Fe2PtCo (Pmmm) | PBEsol | cell volume per atom: 12.2 Å^3/atom
Ge9SnSi2 (Cm) | PET-OMAD-S (machine-learned potential) | enthalpy of mixing ΔH_mix from the Cm end members Ge3Si and Ge3Sn: 8.919 meV atom⁻¹
RuCoZnGe (F-43m), (110) surface, 4.1 Å film | PBE | electronic DOS in a window of about ±0.2 eV centered on the Fermi energy: 1.730 states/eV per atom
ZrHfCa2Te6 (P21/c) | PBE | cell volume per atom: 31.3 Å^3/atom
TiSi2 (titanium disilicide) (C2/c), silicon-site aluminum (Al_Si) (12-fold site), 1 out of 20 | PBEsol | ΔE_sub: 0.25 eV
CdBe4S3Se2 (R3m), (11-20) surface, 5.4 Å film | r2SCAN+D4 | IP: 6.38 eV
In2TeSe (R3m), sheet, 2 layers | HSE06@PBE (remark: doubtful) | IP: 5.39 eV
AlGa2PAs2 (11-20) (P3m1), slab thickness = 8.0 Å | PBE | calculated band gap: 1.17 eV
ordered TiSi0.5Ge0.5 (P2/m), at a (001) biaxial strain of +1.5%, indices referred to the ordered structure's axes | PBEsol | electronic DOS in a window of about ±0.4 eV centered on the Fermi energy: 0.639 states/eV per atom
Al2SbAs (P-4m2) | PET-OMat-S+D3(BJ) (machine-learned potential) | enthalpy of mixing ΔH_mix from the F-43m end members AlSb and AlAs: 29.17 meV atom⁻¹
CuNi (11-20) (P-6m2), slab thickness = 7.4 Å | SevenNet-l3i5 (machine-learned potential) | surface formation energy: 1.92 J m-2
InGa2P2As (Imm2), (010) surface, 4.0 Å film | PW91 | IP: 4.98 eV
PdCoFe2 (110) (P4/mmm), slab thickness = 5.7 Å | revPBE | net magnetic moment μ: 2.00 μB per atom
ordered InP0.5Sb0.5 (P3m1) | PET-OMAD-S (machine-learned potential) | Voigt–Reuss–Hill shear modulus: 20.65 GPa | E_Hill: 54.44 GPa | elastic stiffness c11: 78.14 GPa | elastic stiffness c12: 39.29 GPa | elastic stiffness c13: 28.87 GPa | elastic stiffness c33: 99.55 GPa
Ba2SrTi3O9 (Pmm2), neutral O vacancy (site 1 of 6), 30-atom cell | PBE | average outward displacement of the defect's nearest neighbors: 0.108 Å | largest host-atom relaxation distance: 0.241 Å
SnO2 (Cmmm), Ti substituting for Sn (site 2 of 2), under -2.4% of biaxial strain in the (110) plane, 1 in 8 | PBE | a: 6.669 Å | cell length b: 6.834 Å | cell length c: 3.165 Å | average distance from the dopant site to its 6 nearest neighbors: 1.985 Å | volume change per atom: -0.861 %